DFT results

Compound & Space group & Functional & Result \\
\hline
Ba$_{6}$NSe$_{2}$I$_{3}$ & C2/m, No. 12 & r²SCAN+rVV10 & states at Fermi level with spin-orbit coupling 0.45 per eV per atom \\
C6H10N4 & P21/c & r²SCAN+rVV10 shifted to the HSE06 gap & refractive index at long wavelengths 1.74; electronic permittivity 3.02; refractive index at 589 nm 1.78; birefringence at long wavelengths 0.255; birefringence at 589 nm 0.308; Abbe number 23 \\